Within r2SCAN+U, Rb2LaCeO4 [P2/m] is found to have an average QTAIM charge of Rb of 0.80 e, an average QTAIM charge of La of 2.04 e, an average QTAIM charge of Ce of 2.04 e and an average QTAIM charge of O of -1.42 e.

ordered Sr0.5Ca3.5Mn3TiO11 [P1] was studied in r2SCAN+U, where its average QTAIM charge of Sr equals 1.57 e, its average QTAIM charge of Ca equals 1.60 e, its average QTAIM charge of Mn equals 1.82 e, its average QTAIM charge of Ti equals 2.32 e and its average QTAIM charge of O equals -1.29 e.

Within r2SCAN+U, KMn6(P3O10)(P2O7)2 [P21/m] is found to have an average QTAIM charge of K of 0.89 e, an average QTAIM charge of Mn of 1.62 e, an average QTAIM charge of P of 3.88 e and an average QTAIM charge of O of -1.58 e.

PrCoGe2 [Cmcm] was studied in DFT (r2SCAN), where its average QTAIM charge of Pr equals 1.54 e, its average QTAIM charge of Co equals -0.41 e and its average QTAIM charge of Ge equals -0.56 e.

TaMoS4 [Cm] was studied in r2SCAN+rVV10, where its average QTAIM charge of Ta equals 1.89 e, its average QTAIM charge of Mo equals 1.30 e and its average QTAIM charge of S equals -0.80 e.

Ca8In2Ge [C2/m] was studied in DFT (r2SCAN), where its average QTAIM charge of Ca equals 1.18 e, its average QTAIM charge of In equals -3.19 e and its average QTAIM charge of Ge equals -3.05 e.

Within DFT (r2SCAN), VW3Mo4 [Pmmm] is found to have an average QTAIM charge of V of 0.78 e, an average QTAIM charge of W of -0.13 e and an average QTAIM charge of Mo of -0.10 e.

Within DFT (r2SCAN), AgAuBr2F3 [P-1] is found to have an average QTAIM charge of Ag of 1.07 e, an average QTAIM charge of Au of 1.05 e, an average QTAIM charge of Br of -0.15 e and an average QTAIM charge of F of -0.61 e.

Within DFT (r2SCAN), RbK2RhH6 [Fm-3m] is found to have an average QTAIM charge of Rb of 0.77 e, an average QTAIM charge of K of 0.82 e, an average QTAIM charge of Rh of 0.15 e and an average QTAIM charge of H of -0.43 e.

Within r2SCAN+rVV10, NH4TlCl4 [I41/a] is found to have an average QTAIM charge of Tl of 1.37 e, an average QTAIM charge of N of -1.14 e, an average QTAIM charge of H of 0.49 e and an average QTAIM charge of Cl of -0.55 e.

Li2MnGeSe4 [Pc] was studied in DFT (r2SCAN), where its average QTAIM charge of Li equals 0.88 e, its average QTAIM charge of Mn equals 1.14 e, its average QTAIM charge of Ge equals 1.09 e and its average QTAIM charge of Se equals -1.00 e.

BaHf2O5 [C2/m] was studied in DFT (r2SCAN), where its average QTAIM charge of Ba equals 1.62 e, its average QTAIM charge of Hf equals 2.65 e and its average QTAIM charge of O equals -1.39 e.